r²SCAN ΔSCF on r²SCAN+rVV10 geometries predicts that a Mo atom (bonded to 4 N) of intact adsorbed Mo(NtBu)2(NMe2)2 on amorphous Al2O3 with 7.2 OH per nm² (coverage 0.45 per nm²) (remark: not checked against measurements; one small patch, and a learned potential made the glass; the surface is metastable, as it has a lower form; at best metastable, as a reacted form is lower; a bond of the surface opens; less sure for a transition metal in a compound) has a core-level Mo 3d5/2 binding-energy shift (relative to Mo bonded to 4 N in gaseous Mo(NtBu)2(NMe2)2) of 0.69 eV, an initial-state part of the Mo 3d5/2 shift (relative to Mo bonded to 4 N in gaseous Mo(NtBu)2(NMe2)2) of 1.37 eV and a final-state (screening) part of the Mo 3d5/2 shift (relative to Mo bonded to 4 N in gaseous Mo(NtBu)2(NMe2)2) of -0.68 eV. PBEsol ΔSCF on r²SCAN+rVV10 geometries gives a Mo atom (in Cl4Mo; bonded to 4 Cl, and to 3 Ni of the surface) of the adsorbed product of the step MoCl5 → MoCl4* + Cl* on bare Ni(111) surface (adsorption density 1.20 nm⁻²) (remark: not checked against measurements; the product may have lower forms; about the mean of a spin-split line; less sure for a transition metal in a compound) a core-level Mo 3d5/2 binding-energy shift (relative to Mo bonded to 6 C in gaseous hexacarbonylmolybdenum, after adding the adsorbate-free surface's work function) of -1.43 eV. PBEsol ΔSCF on r²SCAN+rVV10 geometries gives a Mo atom (in F5Mo; bonded to 5 F, and to O of the surface) of reacted MoF6 (split into F5MoO (with O from the slab, on In) and F (on In)) on hydroxylated (111) surface of bixbyite-type In2O3 with a bridging OH coverage of 3.4 nm⁻² (adsorption density 0.56 nm⁻²) (remark: not checked against measurements; other products may be lower; less sure, as electrons probably drifted into a level that the hole pulls down; less sure for a transition metal in a compound) a core-level Mo 3d5/2 binding-energy shift (relative to Mo bonded to 6 F in gaseous MoF6) of -5.52 eV.